Q: What does GGA-PBEsol give for Rb2GeClIBr2 [Immm]?
A: The hole mass (harmonic mean over directions) is 0.108 m_e and the highest zone-centre vibration of the computed cell is 133.1 cm⁻¹.

Task: estimate the r²SCAN result for Na2Li2ZrS4 [#12] (remark: doubtful).
Answer: hole mass (harmonic mean over directions) 0.834 m_e

Q: What does rev-vdW-DF2 give for W3Se5Te [#8]?
A: The hole mass (harmonic mean over directions) is 0.990 m_e.

Q: What does LDA give for a sheet of SnZnS2 [Cm] (1 layer)?
A: The hole mass (harmonic mean over directions) is 0.693 m_e.

Q: What does TASK give for Fr2Li2ZnHgSe4 [C222]?
A: The hole mass (harmonic mean over directions) is 0.612 m_e.

Q: What does r²SCAN give for hexagonal strontium nickelate?
A: The hole mass (harmonic mean over directions) is 3.632 m_e.

Task: estimate the rMGGAC result for HgHI [#1] (remark: doubtful).
Answer: hole mass (harmonic mean over directions) 3.320 m_e

Task: estimate the SCAN+rVV10 result for CsTiTeSe [#9] (remark: doubtful).
Answer: hole mass (harmonic mean over directions) 3.979 m_e